DFT results

With RPBE ΔSCF on r2SCAN+rVV10 geometries, we obtain for a surface Pt atom (bonded to H and 9 Pt, and to Si of the adsorbate; 0.2 Å above the adsorbate-free surface's top heavy atom; one of 6 alike) beside reacted trisilylamine (split into H3NSi3 (on Pt) and 6 × H (on Pt)) on clean Pt(111) (surface concentration Γ = 0.94 nm⁻²) (remark: its lab check passed, but had no case like this; other products may be lower) a core-level Pt 4f7/2 binding energy (from the Fermi level, calibrated to one measured line) of 71.70 eV and a core-level Pt 4f7/2 binding-energy shift (relative to the substrate's own line) of 0.64 eV.